Calculated properties

formula & symmetry & functional & remark & formation energy from the elements [eV atom⁻¹] \\
\hline
AuNbN$_2$ & R-3m, #166 & HSE06 & doubtful & -0.35 \\
TiCoGa$_2$ & Cmcm, #63 & vdW-DF2 & - & -0.21 \\
Sc2S2Te & Immm & SevenNet-l3i5 (machine-learned potential) & - & -1.68 \\
Cd3MgS3Se & Amm2 & HSE06 & doubtful: it includes the strain energy of another functional's geometry & -0.93 \\
MgY2Te4 & R-3m & optB88-vdW & - & -1.32 \\
Mg$_5$Au$_3$ & Cmmm, #65 & r²SCAN & - & -0.52 \\
Cu$_2$ZnSiS$_2$Se$_2$ & Fmm2, #42 & HSE06 & - & -0.61 \\
SrCuTeO6 & P-31m & BEEF-vdW & - & -1.09 \\
Fe2Li6CuAg & Cm & PBEsol & - & 0.13 \\
CsCdAlP$_2$ & C2/m, #12 & LDA & doubtful: it includes the strain energy of another functional's geometry & -0.40 \\
VCrP & P-62m & MACE-MPA-0 (machine-learned potential) & - & -0.70 \\
Ta$_3$PdAu$_2$ & P4/mmm, #123 & optB88-vdW & doubtful: it includes the strain energy of another functional's geometry & -0.09 \\
HfMoN2 & P4/mmm & MACE-MPA-0 (machine-learned potential) & - & -1.03 \\
Mg$_3$Y$_2$O$_6$ & R3m, #160 & r²SCAN & - & -3.23 \\
Y₄SiPTe₂ & Imma, no. 74 & r²SCAN & - & -1.51 \\
TaNbSe$_5$ & Pm, #6 & r²SCAN & - & -0.50 \\